First-principles data

According to DFT-r2SCAN, Rh2W (P21/m) has a density of states within about 0.4 eV of the Fermi level of 0.679 states/eV per atom. According to DFT-HSE06, the (001) Mo2V surface (I4/mmm) (13.8 Å thin film) has a density of states within about 0.2 eV of the Fermi level of 0.850 states/eV per atom. According to DFT-HSE06, a Sb substitutional on Hg (Sb_Hg) in HgCdTe2 (P3m1) (on 1 of 9 sublattice sites) has a calculated widest gap near the Fermi level of 0.802 eV and a calculated gap between filled and empty levels of 0.000 eV. According to EV93, the (001) LiAs surface (P21/c) (9.4 Å thin film) has an ionization energy of 3.66 eV. According to DFT-r2SCAN, a neutral Al-on-As antisite in Al3AsSb2 (P63mc) (48-atom cell) (remark: doubtful: the moment doesn't fit the electron count, so bands are partly filled on this k-mesh) has a calculated widest gap near the Fermi level of 0.291 eV and a calculated gap between filled and empty levels of 0.000 eV. At the r2SCAN+rVV10 level, LaCrP2O8 (P-3) shows a largest spin moment on one atom of 2.550 μB. According to DFT-PBEsol, a Pd substitutional on Rh (Pd_Rh) in AuRh2La5 (Fmmm) (on 1 of 8 sublattice sites) has a substitution energy of 0.06 eV. At the DFT (LDA) level, the (010) Cs2Ge3Te5 surface (C2/m) (4.3 Å thin film) shows an electron affinity of 3.81 eV. At the AM05 level, TlSe-type InGaSe2 (I4/mcm) shows a density of states within about 0.4 eV of the Fermi level of 0.144 states/eV per atom. At the AM05 level, Zr5Se3S (Cm) shows a calculated band gap of 0.00 eV. According to DFT-r2SCAN, the (100) CuZrGeAs surface (P4/nmm) (3.7 Å thin film) (remark: doubtful) has a work function of 4.70 eV. According to WC, the (010) surface of SnPtS2Te2 (Imm2) (7.8 Å film) has an ionization energy of 5.10 eV.